Task: estimate the r²SCAN+rVV10//rev-vdW-DF2 result for Al(CH2CHCH2)(C2H5)/NiAl(100) (Al-terminated) (remark: the same calculation in rev-vdW-DF2 missed its lab check; some starts fell apart, so it may be short-lived).
Answer: formation energy relative to Al(s), CH4(g) and H2(g) 2.61 eV